Calculated properties

Ta2MoAlN2 (P4/nmm), neutral C interstitial, 48-atom cell
functional: DFT-r2SCAN
density of states within about 0.4 eV of the Fermi level: 0.315 states/eV per atom

Li4NpO5 (I4/m)
functional: HISS
magnetic moment: 0.10 μB/atom

tetragonal ordered Y<sub>2</sub>Sn<sub>0.5</sub>Si<sub>0.5</sub>S (I-4m2, no. 119)
functional: vdW-DF
volume: 25.5 Å³/atom

tetragonal CrTiN (P4/nmm, no. 129), neutral Ti antisite on the Cr site (TiCr), supercell of 24 atoms
functional: r2SCAN-L
density of states within about 0.4 eV of the Fermi level: 0.563 states/eV per atom

MoAlN2 (P3m1), (11-20) surface, 9.0 Å film
functional: r2SCAN+SOC
density of states within about 0.2 eV of the Fermi level: 0.294 states/eV per atom

hexagonal Mo<sub>3</sub>NbS<sub>2</sub>Se<sub>6</sub> (P-6m2, no. 187), Te atom occupying a Se lattice site (TeSe) (site 3 of 3), substitution level 1/18
functional: rVV10
substitution energy: 0.71 eV

rhombohedral barium bismuthate (BaBiO<sub>3</sub>) (R3, no. 146), neutral Ba monovacancy (VBa) (site 2 of 2), 30-atom supercell, elemental reference states
functional: DFT-PBEsol
formation energy: 6.70 eV

tetragonal ZnAg<sub>3</sub>Sc<sub>2</sub>Mg<sub>2</sub> (P-4m2, no. 115)
functional: r2SCAN+D3(BJ)
formation energy: -0.29 eV/atom